formula & symmetry & case & theory & remark & result \\
\hline
Au2 Hf1 Sc2 & #164 & - & SCAN & - & volume 21.5 Å^3/atom \\
CaGeS2 & Pm & - & SCAN+rVV10 & - & effective mass of electrons 0.26 mₑ \\
Mg1 P1 Zr3 & #221 & - & r²SCAN & - & volume 23.7 Å^3/atom \\
Al2 Au2 S1 Se3 & #1 & - & r²SCAN & - & effective mass of electrons 0.42 mₑ \\
AuCd2Ga & R3m & - & GGA-PBEsol & without LO-TO splitting & ω$_{max}$(Γ) 151 1/cm \\
C1 Ta2 Te2 & #166 & constrained to the Ta$_2$CSe$_2$ lattice & HSE03 & - & DOS within ~0.2 eV of E$_F$ 0.170 states/eV per atom \\
Ca6 S5 Se1 & #12 & -2% [100] uniaxial strain & LDA & - & computed E$_{gap}$ 1.98 eV \\
InAlTe2 & I4/mcm & - & GGA-PBEsol & - & VRH shear modulus G 18.75 GPa; Young's modulus (Voigt–Reuss–Hill average) 46.30 GPa; ν$_{VRH}$ 0.235; longitudinal wave speed c$_L$ in a polycrystal 3.081 km s⁻¹; speed of sound (shear waves, polycrystal) 1.813 km s⁻¹; elastic-constant Debye temperature T$_D$ 195.0 K \\